First-principles data

monoclinic TlGd₃O₆ (C2/m) by r2SCAN -> theoretical density 8.88 g cm⁻³, E_coh 6.10 eV per atom
Ca2PtTl (Fm-3m) by r2SCAN -> theoretical density 8.26 g cm⁻³, E_compound − E_competing phases 118 meV atom⁻¹, E_coh 3.62 eV per atom, total density of states (TDOS) at EF 0.52 per eV per atom
RbAuBr3 (C2/m) by r2SCAN+rVV10 -> theoretical density 5.33 g cm⁻³, E_coh 2.76 eV per atom
orthorhombic CuAlSnS₄ (Imma) by r2SCAN -> theoretical density 4.22 g cm⁻³, E_compound − E_competing phases -4 meV atom⁻¹, E_coh 3.99 eV per atom; vs experiment: CuAlSnS4 (α, cubic): density 4.171 g/cm³ (calculated from X-ray cell)
triclinic MnF₄ (manganese tetrafluoride) (P1̄) by r2SCAN+U -> theoretical density 3.73 g cm⁻³, E_compound − E_competing phases 51 meV atom⁻¹
trigonal NbVInC (P3̄m1) by r2SCAN -> theoretical density 7.68 g cm⁻³, E_compound − E_competing phases 18 meV atom⁻¹, E_coh 5.74 eV per atom, total density of states (TDOS) at EF 0.66 per eV per atom
monoclinic Ba₂FeRuO₆ (C2/m) by PBE+U -> theoretical density 6.28 g cm⁻³
YCu2 (P6/mmm) by PBE -> theoretical density 6.44 g cm⁻³, E_coh 4.01 eV per atom, total density of states (TDOS) at EF 0.55 per eV per atom